DFT results

When BeAg2GeSe4 in I-42m is calculated with HSE, the energy of formation is -0.39 eV/atom.
We ran LDA (VWN) on Ti5Te in #65 (at 8 GPa) and found that its calculated band gap is 0.00 eV.